Computed values

GFN1-xTB (tight binding) predicts that Ge in Pm-3m (at 10 GPa) has an elastic constant C44 of 19.00 GPa.